DFT results

Cl8Ge2NaSc in P-1 was studied in HSE06, where its calculated energy gap equals 3.99 eV.
Within HSE06, Cl2H4MgS2 in C2/m is found to have a calculated energy gap of 4.85 eV.
Within HSE06, potassium zinc nickel fluoride (K3ZnNi2F9) in P4/mmm is found to have a calculated energy gap of 6.30 eV.
Within r2SCAN, Ru4RhAl5 in P4/mmm is found to have a calculated energy gap of 0.00 eV.
Within HSE06, sodium scandium chloride (NaScCl4) in Pbcn is found to have a calculated energy gap of 5.31 eV.
Within r2SCAN, AsSTb in Pnma (remark: 4f levels left out) is found to have a calculated energy gap of 0.00 eV.
Mo2O12P3Sr in P-1 was studied in HSE06, where its calculated energy gap equals 1.50 eV.
Within HSE06, IrAl3 intermetallic in P42/mnm is found to have a calculated energy gap of 0.00 eV.
Within HSE06, C10H17N3O5S in P21 is found to have a calculated energy gap of 3.35 eV.
Within HSE06, ruthenium aluminum arsenide (Ru6Al5As) in Immm is found to have a calculated energy gap of 0.00 eV.
TmP5 in P21/m was studied in HSE06 (remark: 4f levels left out), where its calculated energy gap equals 0.69 eV.
KLiP2Si in C2/m was studied in HSE06, where its calculated energy gap equals 1.13 eV.
yttrium iron selenide (Y5Fe2Se2) in Cmcm was studied in r2SCAN, where its calculated energy gap equals 0.00 eV.
PdPt2Ag4 intermetallic in R-3m was studied in r2SCAN, where its calculated energy gap equals 0.00 eV.
Within HSE06, cesium lanthanum actinium sulfide (Cs3LaAc2S6) in C2/m is found to have a calculated energy gap of 3.49 eV.
Within HSE06, C14H7N3O6 in P2/c is found to have a calculated energy gap of 3.14 eV.
Within r2SCAN+rVV10, C21H17NO in P21 is found to have a calculated energy gap of 2.96 eV.
Within r2SCAN+rVV10, Rb2AgGdCl6 in Fm-3m is found to have a calculated energy gap of 3.13 eV.
Within HSE06, yttrium iridium oxide (Y3IrO7) in P21/m is found to have a calculated energy gap of 1.74 eV.
Within HSE06, gold gallium tin antimonide (Au4GaSn2Sb) in P2/m is found to have a calculated energy gap of 0.00 eV.
V3O5F in Amm2 was studied in HSE06, where its calculated energy gap equals 1.68 eV.
C10H14N4O2 in Cc was studied in HSE06, where its calculated energy gap equals 4.74 eV.
Y3Mg3Au2Al intermetallic in P-62m was studied in r2SCAN, where its calculated energy gap equals 0.00 eV.
strontium iridium oxide (SrIrO4) in Cmc21 was studied in HSE06, where its calculated energy gap equals 1.38 eV.